| formula | space group | case | functional | remark | result | experiment |
|---|---|---|---|---|---|---|
| Al2AgCo | I-4m2, No. 119 | cobalt-site copper (Cu_Co), 1 in every 9 substituted | hybrid DFT (HSE06) | doubtful: it includes the strain energy of another functional's geometry | substitution energy -0.62 eV | - |
| ilmenite-type calcium metastannate | - | tin-site ruthenium (Ru_Sn), 1 in every 8 substituted | DFT (r2SCAN) | - | substitution energy 2.63 eV | - |
| CoTiGe | Cmc2_1, No. 36 | - | DFT (r2SCAN) | - | volume 13.8 Å³/atom | - |
| hafnium titanate | Pnc2, No. 30 | titanium-site palladium (Pd_Ti), 1 in every 4 substituted | hybrid DFT (HSE06) | - | substitution energy 9.29 eV | - |
| Zr4Hf4C4N | C2/m, No. 12 | - | DFT-PBEsol | - | volume 15.0 Å³/atom | - |
| CuAu3 (100) surface | I4/mmm, No. 139 | 7.9 Å thick film | HSE12s | - | calculated band gap 0.00 eV | bulk CuAu3 (ordered L1_2, Pm-3m): band gap 0 eV (metallic, no gap) |
| Hf2AgS4 | Fd-3m | Au substituting for Ag, 12.5% Au | HISS | - | density of states within about 0.4 eV of the Fermi level 0.313 states/eV per atom | - |
| SnGa6AgCa2 | P-4m2, No. 115 | neutral silver-on-calcium antisite defect (Ag_Ca), 30-site supercell, all Δμ = 0 relative to the elemental phases | DFT-PBEsol | - | defect formation energy 2.78 eV | - |
| Ni2PdSe2 | C2/m, No. 12 | neutral palladium vacancy (V_Pd) (site 1 of 3), 40-site supercell, all Δμ = 0 relative to the elemental phases | r2SCAN+rVV10 | - | defect formation energy 0.76 eV | - |
| In5Ag (010) surface | Cmmm, No. 65 | 19.6 Å thick film | hybrid DFT (HSE06) | doubtful: it includes the strain energy of another functional's geometry | surface energy 0.34 J/m2 | - |
| Ti2ZrMoSeS7 | Cm | - | rVV10 | - | volume 20.6 Å³/atom | - |
| Sr4Mg3Ag | P4/mmm | (110) surface, 14.3 Å film | HISS | - | density of states within about 0.2 eV of the Fermi level 0.727 states/eV per atom | - |